Crystal & Space group & System & Theory & Result \\
\hline
Sr2NiCu & R3m & neutral Sr vacancy (site 2 of 2), 28-atom cell & BEEF-vdW & density of states within about 0.4 eV of the Fermi energy 0.691 states/eV per atom \\
intermetallic FePt$_{3}$ & P4/mmm, #123 & Sn$_{\mathrm{Fe}}$, 1 in every 8 substituted & DFT (r2SCAN) & density of states within about 0.4 eV of the Fermi energy 0.679 states/eV per atom; spin polarization near E$_{F}$ -1.91 %; total spin moment per cell 5.511 μ_B; max. atomic spin moment m$_{s}$ 3.639 μ_B \\
CaMg2LaAg4 & R-3m & neutral Mg-on-La antisite, 32-atom cell & DFT-LDA & density of states within about 0.4 eV of the Fermi energy 0.525 states/eV per atom \\
ZrCoSiGe & R3m, #160 & As$_{\mathrm{Si}}$, 12.5% As doping & DFT (r2SCAN) & density of states within about 0.4 eV of the Fermi energy 0.519 states/eV per atom \\
intermetallic Sr$_{6}$Zn$_{5}$Al & Cmmm, #65 & Ba$_{\mathrm{Sr}}$ (8-fold site), 16.7% Ba doping & optB88-vdW & density of states within about 0.4 eV of the Fermi energy 0.646 states/eV per atom \\
Nb$_{3}$CN$_{2}$ & Immm, #71 & C$_{\mathrm{N}}^{×}$, 30-atom host supercell & DFT (r2SCAN) & density of states within about 0.4 eV of the Fermi energy 0.373 states/eV per atom \\
intermetallic Hf$_{2}$CoNi & P4/mmm, #123 & - & BEEF-vdW & density of states within about 0.4 eV of the Fermi energy 0.985 states/eV per atom \\
sodium strontium tantalum oxide NaSr$_{2}$Ta$_{3}$O$_{9}$ & P-3m1, #164 & V$_{\mathrm{O}}^{×}$ (5-fold site), 30-atom host supercell & DFT (r2SCAN) & density of states within about 0.4 eV of the Fermi energy 0.268 states/eV per atom \\